* alpha-gallium(III) phosphate: DFT-r2SCAN (remark: signs depend on the cell's orientation) electro-optic coefficient r11 -0.69 pm/V, electro-optic coefficient r41 -0.11 pm/V
* aluminum fluoride oxide (AlOF) (Pnma, #62): DFT-r2SCAN frequency of the strongest IR mode 796 cm⁻¹, IIR of the strongest band 233 km/mol, IR intensity summed over all modes 1655 km/mol, ωLO,max 944 cm⁻¹
* KErS2 (R-3m): r2SCAN+rVV10 vibrational free energy F_vib at T = 50 K 32 meV per atom, vibrational free energy F_vib at T = 100 K 29 meV per atom, vibrational free energy F_vib at T = 200 K 10 meV per atom, vibrational free energy F_vib at T = 298 K -19 meV per atom, vibrational free energy F_vib at T = 600 K -150 meV per atom, vibrational free energy F_vib at T = 1000 K -383 meV per atom
* AgScSe2O8 (C2/m, #12), at 300 kelvin: DFT-r2SCAN ω at 50% κph accumulation 91 cm⁻¹, ω at 90% κph accumulation 370 cm⁻¹